DFT results

Task: estimate the PBEsol on HSE06 geometries result for the Mg_Si–F_C pair in 4H-silicon carbide (#186) (4H polytype, charge 0, spin 1/2, on the hexagonal site of C and the quasi-cubic site of Si, about C1 symmetry, nucleus: Si with 4 C at 1.86 to 1.89 Å, 2.93 Å from the atom with the most spin) (remark: this charge is never the stable one).
Answer: spin-up minus spin-down electron count in the atom's Voronoi cell 0.019 electrons

Q: What does r2SCAN on HSE06 geometries give for the F_O–Al_Hf pair in hafnium oxide (HfO₂) (#29) (charge +1, spin 1/2, on the O site with 3 Hf at a mean 2.10 Å, about C1 symmetry, nucleus: Hf with 7 O at 2.01 to 2.55 Å, 2.55 Å from the atom with the most spin) (remark: a lower, rearranged state exists; the electron may be partly the host's own)?
A: The spin-up minus spin-down electron count in the atom's Voronoi cell is -0.002 electrons.

Q: What does HSE06 give for interstitial Ca in diamond cubic Si (Fd-3m) (charge 0, spin 1, about C3v symmetry, nucleus: Si with 4 Si at 2.35 to 2.36 Å, 5.99 Å from the atom with the most spin, mean of 3 alike) (remark: probably depends on the cell's size)?
A: The spin-up minus spin-down electron count in the atom's Voronoi cell is 0.008 electrons and the s-orbital spin population in the atom's PAW sphere is 0.003 electrons.

Q: What does PBEsol on HSE06 geometries give for Os_Zr in monoclinic zirconia (charge +2, spin 1, about C1 symmetry, nucleus: Os with 7 O at 1.88 to 2.10 Å, part of the defect and with the most spin)?
A: The spin-up minus spin-down electron count in the atom's Voronoi cell is 1.182 electrons.